First-principles data

InGeI3 (Cmcm), Mn_In, 1 in 6 / vdW-DF2 (remark: doubtful: the moment doesn't fit the electron count, so bands are partly filled on this k-mesh) / net μ_spin per cell: 4.919 μ_B / maximum local spin moment: 4.108 μ_B
Ca3Ir4Sn4 (I-43m), (001) surface, 8.0 Å film / r2SCAN+SOC / E_vac − E_F: 4.37 eV
cobalt osmium fluoride CoOsF6 (R-3), (11-20) facet, 5.2 Å film / HSE06 / maximum local spin moment: 2.613 μ_B
CsCl-type TiRu / PBEsol+DMFT / highest long-lived on-site d-electron moment in the paramagnetic (PM) phase: 0.059 μ_B / max. instantaneous d moment: 1.555 μ_B
titanium zinc oxide Ti3ZnO (Cmcm), V_Ti^0 (site 2 of 2), 30-atom cell, from the pure elements / PBEsol / formation energy E_f: 2.42 eV
Hf2ZrS2Se4 (C2/m) / HSE06+D3 / calculated band gap: 1.26 eV
Zr-Ti-Nb-Bi compound Zr5TiNbBi (Amm2) / r2SCAN / enthalpy of formation: -0.06 eV atom⁻¹
KTiO6I (P312) / PBEsol+DMFT / calculated band gap: 3.68 eV